DFT results

Ba3Br4Mg2S4Sr [Amm2, #38]; AM05 (remark: doubtful: it includes the strain energy of another functional's geometry); energy of mixing from Ba2MgS2Br2 and Sr2MgS2Br2 in the I4/mmm structure: 1.725 meV/atom